Simulation summary

compound; space group; functional; result
C11H9CeN2O7; #2; r2SCAN+rVV10 shifted to the HSE06 gap; "RI at 589 nm (vibration direction 17° from b) 1.54; refractive index at 589 nm in a direction 32° from the a axis 1.72; n (λ = 589 nm, E at 35° to c) 1.85"
C9H21O4P; #173; r2SCAN+rVV10; electron effective mass 6.80 m_e